| Compound | Space group | Method | Remark | Bulk over shear modulus | Longitudinal sound speed [km/s] | Transverse sound speed [km/s] | Mean sound speed [km/s] | Debye temperature [K] | Minimum lattice thermal conductivity [W/(m K)] |
|---|---|---|---|---|---|---|---|---|---|
| triclinic GaPTeS$_3$ | P1 | r2SCAN+rVV10 | - | 1.60 | 3.65 | 2.13 | 2.36 | 240 | 0.51 |
| 6H-perovskite Ru$_2$ErBa$_3$O$_9$ | - | r2SCAN meta-GGA | - | 2.23 | 5.50 | 2.91 | 3.25 | 398 | 1.1 |
| monoclinic CsInF$_4$·2H$_2$O | C2/c | r2SCAN meta-GGA | - | 2.38 | 3.27 | 1.70 | 1.90 | 238 | 0.66 |
| CaBiO2F | P21/m | r2SCAN meta-GGA | - | 2.25 | 3.69 | 1.95 | 2.18 | 253 | 0.64 |
| PdAgAu6 | Amm2 | r2SCAN meta-GGA | metallic, and in good metals electrons carry most of the heat | 4.90 | 3.36 | 1.35 | 1.53 | 176 | 0.51 |
| cubic NiCo$_7$ | Fm$\bar{3}$m | r2SCAN meta-GGA | metallic, and in good metals electrons carry most of the heat | 2.30 | 6.05 | 3.18 | 3.55 | 479 | 1.4 |
| tetragonal Ga$_9$MgSc$_2$ | P4/mmm | r2SCAN meta-GGA | metallic, and in good metals electrons carry most of the heat | 3.25 | 4.17 | 1.95 | 2.19 | 253 | 0.67 |
| monoclinic Al$_3$Pd$_2$Sr$_2$ | C2/m | r2SCAN meta-GGA | metallic, and in good metals electrons carry most of the heat | 1.95 | 4.68 | 2.58 | 2.88 | 303 | 0.69 |
| cubic Mg$_4$YSr | F$\bar{4}$3m | r2SCAN meta-GGA | metallic, and in good metals electrons carry most of the heat | 1.56 | 4.95 | 2.91 | 3.22 | 315 | 0.64 |
| NiAl2Se4 | R-3m | r2SCAN+rVV10 | - | 1.77 | 3.89 | 2.21 | 2.46 | 259 | 0.58 |
| Nb6MoPt | I4/mmm | r2SCAN meta-GGA | metallic, and in good metals electrons carry most of the heat | 3.06 | 5.37 | 2.56 | 2.88 | 332 | 0.87 |
| orthorhombic IrBaGe$_2$ | Cmcm | r2SCAN meta-GGA | metallic, and in good metals electrons carry most of the heat | 3.45 | 3.53 | 1.61 | 1.82 | 191 | 0.47 |
| hexagonal BiK$_3$ | P6$_3$/mmc | r2SCAN+rVV10 | - | 1.78 | 2.67 | 1.52 | 1.69 | 142 | 0.25 |
| CaRuIr2Ga4 | R-3m | r2SCAN meta-GGA | metallic, and in good metals electrons carry most of the heat | 1.88 | 4.39 | 2.45 | 2.73 | 318 | 0.79 |
| C3H6S4 | P21/c | r2SCAN+rVV10 | - | 1.81 | 3.70 | 2.09 | 2.32 | 302 | 0.84 |
| η-Fe$_3$Mo$_3$N | Fd$\bar{3}$m | r2SCAN meta-GGA | metallic, and in good metals electrons carry most of the heat | 1.99 | 6.50 | 3.57 | 3.98 | 512 | 1.4 |